Calculated properties

crystal; space group; system; method; remark; result
NaSnGaF6; No. 143; -; TASK; doubtful; hole conductivity effective mass (directional harmonic mean) 6.315 m_e
K3Tl2InI6; Cm; -; HSE06; -; "largest normal-mode wavenumber at the simulation cell's Brillouin-zone center 104.8 cm-1; energy relative to the composition-weighted average of KTlI2 and KInI2 in their R3m forms -0.004 meV atom⁻¹"
MnPd2PtO6; Cmmm; -0.75% biaxial strain in the (001) plane; WC; -; net magnetization 0.44 Bohr magnetons per atom
Ge2TeSe4S2; No. 5; -; LDA; -; calculated band-gap energy 0.00 eV
ZnPt2In; No. 25; biaxially strained by +1% in the (010) plane; rMS-RPBEl; -; "DOS within ~0.2 eV of EF 0.269 states/eV per atom; ⟨vF⟩ 10.36 10⁵ m/s; E(ε) − E(0) 2.429 meV atom⁻¹; ⟨σ∥⟩ (tension positive) 2.300 GPa"
La2Pd3Ge; No. 166; -; PBEsol; -; atomic volume 19.3 Å³/atom
HfZrB4; P6/mmm; -; PBEsol; -; atomic volume 9.9 Å³/atom
alpha-SnS; Pnma; +1.2% biaxial strain in the (010) plane; r2SCAN; -; longest center-to-vertex distance in the S coordination polyhedron 2.639 Å
In4PN3; No. 8; -; r2SCAN; -; atomic volume 17.8 Å³/atom
ordered Cs0.6Li0.4Br; No. 44; -; HSE06; -; calculated band-gap energy 5.35 eV
Sn2PtS6; No. 164; -; LDA; -; formation energy -0.52 eV per atom
W3N2; No. 166; -; SevenNet-0 (machine-learned potential); -; atomic volume 11.4 Å³/atom
EuNiZnAl2; No. 107; -; rVV10+U; -; net magnetization 1.43 Bohr magnetons per atom
Sc6CoNi3Zn2; No. 107; -; PBEsol; -; lowest zone-center optical phonon frequency (negative if imaginary) 80.45 cm-1
TbOs2Si2; No. 139; -; PBEsol; -; net magnetization 0.00 Bohr magnetons per atom
CdZn3STe3; Amm2; -; PBEsol; -; atomic volume 27.0 Å³/atom
InBiTa2O8; No. 2; biaxially strained by -0.8% in the (001) plane; r2SCAN+SOC; -; calculated band-gap energy 3.50 eV
Sc4Au3Cd; No. 166; under an applied pressure of 3 GPa; PBEsol; -; lowest zone-center optical phonon frequency (negative if imaginary) 29.83 cm-1
AlB4N5; Imm2; -1% biaxial strain in the (001) plane; HSEsol; -; calculated minimum direct energy gap 4.693 eV
ZrSn2Se6; No. 164; -; HSE06+D3(BJ); -; formation energy -0.81 eV per atom
ordered W0.25Mo0.75Se2; No. 187; -; PET-OMAD-S+D3(BJ) (machine-learned potential); without LO-TO splitting; highest phonon wavenumber at q = 0 (without LO–TO splitting) 358 cm-1
GeZrSnO6; No. 8; -; SevenNet-0+D3(BJ) (machine-learned potential); -; Debye temperature from elastic wave velocities 425.3 K
TiSn3Se8; No. 10; uniaxial strain ∥ [100]: +1.2%; rev-vdW-DF2; -; atomic volume 25.8 Å³/atom
Ca2Cu4Te3Se; Cm; -; HSE06; -; calculated band-gap energy 1.61 eV
Ti2NbAl9; No. 69; -; HSEsol; -; "DOS within ~0.4 eV of EF 0.265 states/eV per atom; Voigt–Reuss–Hill shear modulus 108.4 GPa; isotropic Young's modulus in the Voigt–Reuss–Hill (VRH) scheme 253.1 GPa; largest normal-mode wavenumber at the simulation cell's Brillouin-zone center 390.9 cm-1; energy relative to the composition-weighted average of TiAl3 and NbAl3 in their I4/mmm forms 0.874 meV atom⁻¹; Hill-averaged Poisson ratio 0.167"
SbSO3F; No. 11; -; PBEsol; -; formation energy -1.46 eV per atom
ordered In0.5Al0.5P0.5As0.5; No. 25; -; HSE06; doubtful: it includes the strain energy of another functional's geometry; formation energy -0.50 eV per atom
LaBr2; R3m; -1.2% biaxial strain in the (0001) plane; rVV10; -; "⟨vF⟩ 1.098 10⁵ m/s; E(ε) − E(0) 1.454 meV atom⁻¹; ⟨σ∥⟩ (tension positive) -0.626 GPa"
TaWCr2; No. 225; -; SOGGA; -; lowest zone-center optical phonon frequency (negative if imaginary) 180.5 cm-1
NaLuS2; R-3m; +3% biaxial strain in the (0001) plane; PBEsol; -; total (electronic + ionic) dielectric constant 14.5
SrO2; Immm; -; HSE06; -; calculated minimum direct energy gap 4.426 eV
TaNbTi2C2; P3m1; -; LDA+SOC; doubtful: it includes the strain energy of another functional's geometry; formation energy -0.59 eV per atom